Simulation summary

According to rev-vdW-DF2, monoclinic InAsS (C2/m, No. 12) has a lowest zone-centre optic mode frequency (negative when imaginary) of 57.98 1/cm. According to PET-OMat-S (machine-learned potential), hexagonal PdYSi (P6_3/mmc, No. 194) has a lowest zone-centre optic mode frequency (negative when imaginary) of -34.03 1/cm. At the PET-OMat-S (machine-learned potential) level, tetragonal IrFe3 (P4/mmm, No. 123) shows a lowest zone-centre optic mode frequency (negative when imaginary) of 128.7 1/cm. According to PET-OMAD-S (machine-learned potential), rhombohedral Zn6BeTe7 (R3, No. 146) has a lowest zone-centre optic mode frequency (negative when imaginary) of 56.23 1/cm. At the DFT (PBEsol) level, trigonal TaHfYO6 (P-31c, No. 163) shows a lowest zone-centre optic mode frequency (negative when imaginary) of 64.68 1/cm, a mean high-frequency relative permittivity of 4.554, a static refractive index n(0) averaged over directions of 2.134 and a double refraction (n_e − n_o) of -0.227. At the DFT (PBEsol) level, tetragonal SrKSb (P4/nmm, No. 129) shows a lowest zone-centre optic mode frequency (negative when imaginary) of 25.90 1/cm, a threshold energy for strong absorption (10 per micrometer) of 1.843 eV, a reflectance at 589 nm of 32.25 %, a n(589 nm) of 3.475, an optical constant k at λ = 589 nm of 0.702 and a n(193 nm) of 1.014. At the r2SCAN meta-GGA level, TiIrNi2Ge2 (P4mm) shows a lowest zone-centre optic mode frequency (negative when imaginary) of 62.26 1/cm. According to PET-OMat-S (machine-learned potential), NaYIn2Cl6 (R3) has a lowest zone-centre optic mode frequency (negative when imaginary) of 32.70 1/cm. According to SevenNet-0 (machine-learned potential), monoclinic Ag3POSe3 (Cm, No. 8) has a lowest zone-centre optic mode frequency (negative when imaginary) of 12.19 1/cm. At the DFT (PBEsol) level, SrCaS2O8 (R-3) shows a lowest zone-centre optic mode frequency (negative when imaginary) of 58.21 1/cm. According to MACE-MPA-0 (machine-learned potential), Nb3MoRu2 (P4/mmm) has a lowest zone-centre optic mode frequency (negative when imaginary) of 82.58 1/cm. At the DFT (PBEsol) level, tetragonal ZnCu2W (P4/mmm, No. 123) shows a lowest zone-centre optic mode frequency (negative when imaginary) of 116.3 1/cm.